NbNi₅ (F4̄3m, cubic), 1.5 GPa by TM -> calculated bandgap 0.00 eV